First-principles data

According to rev-vdW-DF2, Pb4C3Ge (P3m1) has a ΔEf of 1.3 eV atom⁻¹.

At the GFN1-xTB (tight binding) level, a sheet of WSe2 (remark: without LO-TO splitting) shows a highest optical phonon frequency at Γ of 310 cm-1.